MgSe2O5 (Pbcn), neutral O vacancy (site 2 of 3), 32-atom cell, from the pure elements
functional: DFT-r2SCAN
formation energy: 2.65 eV

Sr2HfSnO6 (#87), neutral vacancy on the O sublattice (6-fold site), 30-atom cell, from the pure elements
functional: DFT (LDA)
remark: doubtful: it includes the strain energy of another functional's geometry
formation energy: 5.72 eV

ordered In0.5Ga0.5Se0.5Te0.5 (#160), neutral Te antisite on the In site, under +1% of biaxial strain in the (0001) plane (on the ordered crystal's own axes), 28-atom cell, from the pure elements
functional: DFT (LDA)
remark: doubtful: it includes the strain energy of another functional's geometry
formation energy: 1.92 eV

ScGaO3 (#161), neutral vacancy on the Sc sublattice, 40-atom cell, from the pure elements
functional: DFT-PBE
remark: doubtful: it includes the strain energy of another functional's geometry
formation energy: 13.29 eV